Simulation summary

PtGeTe2Br2 (P3m1); r2SCAN+rVV10; formation energy per atom -0.5 eV/atom
DyPdIn (P-62m, no. 189); PBE; formation energy per atom -0.8 eV/atom
Ac3Cu3Sb4 (I-43d); r²SCAN; formation energy per atom -0.9 eV/atom
LiAgCr2O4 (P-3m1, no. 164); r2SCAN+U; formation energy per atom -2.0 eV/atom